strontium triarsenide (space group #12)
functional: r²SCAN+rVV10
cell volume per atom: 25.0 A^3/atom